First-principles data

With r2SCAN ΔSCF on r2SCAN+rVV10 geometries, we obtain for an N atom (in C8H19N2Si; bonded to C and Si, and to Si of the surface; N-C 1.53 Å, N-Si 1.84 Å, N-surface Si 1.77 Å) of reacted SiH2(NHtBu)2 (split into C8H19N2Si (on N and Si), H (on Si) and 2 × H (on N)) on pristine β-Si3N4(0001) (surface concentration Γ = 0.67 nm⁻²) (remark: not checked against measurements; the surface is metastable, as it has a lower form; other products may be lower) a core-level N 1s binding-energy shift (relative to N bonded to H, C and Si in gaseous SiH2(NHtBu)2) of -0.26 eV, an initial-state part of the N 1s shift (relative to N bonded to H, C and Si in gaseous SiH2(NHtBu)2) of 1.59 eV and a final-state (screening) part of the N 1s shift (relative to N bonded to H, C and Si in gaseous SiH2(NHtBu)2) of -1.85 eV.
With LAK ΔSCF on r2SCAN geometries, we obtain for an N atom (bonded to 6 Ti at 2.09 to 2.13 Å; 3.5 Å from the defect's centre; 2.1 Å into the electrode from the electrode's outer plane against the amorphous HfO2) at interstitial H (3.2 Å into the electrode from the electrode's outer plane against the amorphous HfO2) in a stack of TiN(001)/a-HfO2/a-SiO2/TiN(001) with 1.7 nm⁻² of excess O (remark: atoms' shifts narrowly missed their lab check; one small model of the interface; the stack has a lower, rebuilt form) a ΔEB(N 1s) relative to the same atom in the defect-free system of -0.07 eV.
With HSE06 ΔSCF, we obtain for an N atom (bonded to 1 Si at 1.87 Å, 1 Al at 1.90 Å and 2 Ga at 1.96 to 1.98 Å; 0.0 Å from the defect's centre; 0.7 Å into the Al0.25Ga0.75N from the interface at the N face (000-1) of Al0.25Ga0.75N) at an N dangling bond (backed by two Ga and one Al) (charge -1; 0.7 Å into the Al0.25Ga0.75N from the interface at the N face (000-1) of Al0.25Ga0.75N) in a stack of Al0.25Ga0.75N capped with Si3N4 on its polar surfaces (remark: atoms' shifts narrowly missed their lab check; one small model of the interface; the defect has rebonded away from its first site) a N 1s binding energy shift referenced to the average in the interior of defect-free Al0.25Ga0.75N of -0.02 eV.
Calculations on an N atom (bonded to 2 C and Ta, and to Ta of the surface; N-C 1.47 Å, N-Ta 2.49 Å, N-surface Ta 2.23 Å) of intact adsorbed Ta(NMe2)5 on bare, distorted (100) surface of cubic TaN (surface concentration Γ = 0.65 nm⁻²) with PBEsol ΔSCF on r2SCAN+rVV10 geometries (remark: not checked against measurements; the thin slab distorts; the surface is metastable, as it has a lower form; partly dissociated, with a bond stretched by over 18%; the slab is probably too thin, so it may be 0.4 eV off) yield a core-level N 1s binding-energy shift (relative to N bonded to 2 C and Ta in gaseous Ta(NMe2)5, a mean over 5 such atoms, after adding the adsorbate-free surface's work function) of -0.64 eV.
With r2SCAN ΔSCF, we obtain for the Cd–Sn complex (Cd(Ga)–Sn(Ga)) in gallium(III) nitride (charge 0, atom: N with 2 Ga at 1.91 Å, 1 Sn at 2.01 Å and 1 Cd at 2.21 Å, 2.0 Å from the defect) (remark: such values missed their lab check) a N 1s BE shift vs. pristine crystal of -0.22 eV, an initial-state contribution to the N 1s core-level shift relative to the perfect crystal of -0.13 eV and a screening contribution to the N 1s binding-energy shift with respect to the pristine crystal of -0.09 eV.
With r2SCAN ΔSCF on r2SCAN+rVV10 geometries, we obtain for an N atom (in a molecule with no bond to the surface; bonded to H, N and C; accepting an H bond from O) of intact adsorbed tBuNHNH2 on α-cristobalite SiO2(101) with 4.9 single silanols per nm² (coverage 0.61 per nm²) (remark: not checked against measurements) a core-level N 1s binding-energy shift (relative to N bonded to H, N and C in gaseous tBuNHNH2) of 0.93 eV, an initial-state part of the N 1s shift (relative to N bonded to H, N and C in gaseous tBuNHNH2) of 1.79 eV and a final-state (screening) part of the N 1s shift (relative to N bonded to H, N and C in gaseous tBuNHNH2) of -0.86 eV.
With PBEsol ΔSCF on r2SCAN+rVV10 geometries, we obtain for an N atom (bonded to N) of intact adsorbed N2O on (001) facet of monoclinic-phase HfO2, fluorinated to 7.6 bridging F per nm² (surface concentration Γ = 0.95 nm⁻²) (remark: not checked against measurements; one of several forms of this termination; the surface is metastable, as it has a lower form; less sure, as electrons probably drifted into a level that the hole pulls down) a chemical shift ΔEb of the nitrogen 1s binding energy relative to nitrogen bonded to nitrogen in N2O vapour of -0.53 eV.
With HSE06 ΔSCF, we obtain for an N atom (bonded to 1 O at 1.49 Å and 2 Ga at 1.94 to 1.95 Å; bonded to the added O; 1.0 Å into the GaN from the interface at the Ga face (0001) of GaN) at a Ga dangling bond (backed by three N) with added O (charge +1; 0.3 Å into the GaN from the interface at the Ga face (0001) of GaN) in a stack of GaN capped with SiO2 on its polar surfaces (remark: atoms' shifts narrowly missed their lab check; one small model of the interface) a ΔEB(N 1s) relative to the same atom in the defect-free system of 1.94 eV.
With PBEsol ΔSCF on HSE06 geometries, we obtain for an N atom (bonded to 4 Ga at 1.93 to 1.98 Å; 3.1 Å from the defect's centre; 6.0 Å into the GaN from the interface at the N face (000-1) of GaN) at an N vacancy (charge +1; 6.0 Å into the GaN from the interface at the N face (000-1) of GaN) in a stack of GaN capped with Si3N4 on its polar surfaces (remark: atoms' shifts narrowly missed their lab check; one small model of the interface) a N 1s binding energy shift referenced to the average in the interior of defect-free GaN of 0.45 eV, a N 1s ΔBE (initial-state part, ref. mean BE inside GaN without the defect) of 0.52 eV and a final-state contribution to the N 1s binding-energy shift relative to the mean line inside defect-free GaN of -0.07 eV.
With PBEsol ΔSCF on r2SCAN geometries, we obtain for the Ga–Zn complex (Ga(Al)–Zn(Al)) in aluminum nitride (charge -1, atom: N with 2 Al at 1.84 Å, 1 Ga at 1.91 Å and 1 Zn at 2.01 Å, 1.9 Å from the defect) (remark: such values missed their lab check) a N 1s BE shift vs. pristine crystal of -0.86 eV.
With HSE06 ΔSCF on r2SCAN+rVV10 geometries, we obtain for an N atom (in C6H18N3Zr; bonded to 2 C and Zr; one of 3 alike) of the adsorbed product of the step Ge-H* + Zr(NMe2)4 → Ge-Zr(NMe2)3* + HNMe2 on H/Ge(100)-(2×1) (1 ML, one H per dimer atom) (surface concentration Γ = 0.78 nm⁻²) (remark: not checked against measurements; the product may have lower forms) a N 1s XPS chemical shift referenced to nitrogen bonded to 2 C and Zr in gaseous tetrakis(dimethylamido)zirconium(IV) of 0.05 eV.
With HSE06 ΔSCF on r2SCAN geometries, we obtain for C on B's site next to Mg on B's site in BN in F-43m (charge -2, atom: N with 1 C at 1.41 Å, 2 B at 1.50 to 1.52 Å and 1 Mg at 1.82 Å, 1.4 Å from the defect) (remark: such values missed their lab check) a N 1s BE shift vs. pristine crystal of -1.71 eV.
Calculations on an N atom (bonded to 1 H at 1.00 Å and 3 Ga at 1.95 to 1.96 Å; bonded to the added H; 3.8 Å into the GaN from the interface at the N face (000-1) of GaN) at interstitial H (charge +1; 2.8 Å into the GaN from the interface at the N face (000-1) of GaN) in a stack of coherent epitaxial film of Al0.25Ga0.75N on the (0001) surface of GaN with HSE06 ΔSCF (remark: atoms' shifts narrowly missed their lab check; one small model of the interface; the alloy is an ordered stand-in) yield a ΔEB(N 1s) relative to the same atom in the defect-free system of 1.26 eV.
With PBEsol ΔSCF on r2SCAN+rVV10 geometries, we obtain for an N atom (bonded to 2 C and Ti; one of 2 alike) of intact adsorbed Ti(NMe2)4 on O-covered Mo(110) (0.50 ML, threefold sites, 2×1) (surface concentration Γ = 0.89 nm⁻²) (remark: not checked against measurements; at best metastable, as a reacted form is lower) a N 1s BE shift vs. N bonded to 2 C and Ti in Ti(NMe2)4(g) (adsorbate-free surface WF added) of 0.14 eV.
With HSE06 ΔSCF on r2SCAN+rVV10 geometries, we obtain for an N atom (bonded to C and Ta) of intact adsorbed Ta(NtBu)(NEt2)3 on clean (0001) face of Al2O3 in the alpha phase (surface concentration Γ = 0.73 nm⁻²) (remark: not checked against measurements; partly dissociated, with a bond stretched by over 18%) a core-level N 1s binding-energy shift (relative to N bonded to C and Ta in gaseous Ta(NtBu)(NEt2)3) of 0.71 eV.
Calculations on an N atom (in C9H17N2Zr; bonded to 2 C and Zr) of the adsorbed product of the step O-H* + ZrCp(NMe2)3 → O-Zr(C5H5)(NMe2)2* + HNMe2 on hydroxylated monoclinic ZrO2 (001) facet with 7.5 μ-OH groups per nm² (surface concentration Γ = 0.93 nm⁻²) with HSE06 ΔSCF on r2SCAN+rVV10 geometries (remark: not checked against measurements; the product may have lower forms) yield a N 1s core-level binding-energy shift relative to N bonded to 2 C and Zr in gaseous ZrCp(NMe2)3, averaged over 3 such atoms of -0.55 eV.